Simulation summary

According to detailed balance with unit sticking on RPBE//rev-vdW-DF2, MoCp(CO)2(NO) adsorbed on Mo(110) (remark: the same calculation in rev-vdW-DF2 missed its lab check on binding energies; some starts fell apart, so it may be short-lived) has a log10 of the rate constant for desorption in s⁻¹ at 200 °C of -16.7, a log10 of the rate constant for desorption in s⁻¹ at 300 °C of -10.2 and a log10 of the rate constant for desorption in s⁻¹ at 400 °C of -5.6.